First-principles data

r2SCAN meta-GGA run on Fe2Se3S (Pm, monoclinic) finished: isochoric specific heat at 298 K = 0.349 J/(g K)